Calculated properties

Crystal; Case; Theory; Remark; Estimated final outward KE of escaped HfBrO2 following a recoil of 22.89 eV [eV]
HfO2(-111) (monoclinic), bare slab with 0.8 HBr per nm² added; recoil ejection of HfBr from the surface, outward-normal kick to the whole HfBr group incl. shared ligands, 6 Hf-O and 2 Br-Hf bonds to the surface, Hf 2.03 Å below the highest atom, 1.31 nm² cell, 0 K; r²SCAN molecular dynamics; "not checked against measurements; it probably comes clear as an ion, and the cost of making it neutral is counted"; 0.89